Calculated properties

A15 Mo3Sn (Pm-3n), Ge substituting for Mo, 1 in 24; r2SCAN+D3(BJ)-ATM; density of states within about 0.4 eV of the Fermi level: 0.565 states/eV per atom
LaScGa6 (P4/mmm), neutral interstitial N, 32-atom host supercell; DFT (PBEsol); density of states within about 0.4 eV of the Fermi level: 0.434 states/eV per atom